First-principles data

HSE06@PBE run on SnAsSe3 [R-3], sheet, 1 layer finished: E_vac − E_CBM = 4.55 eV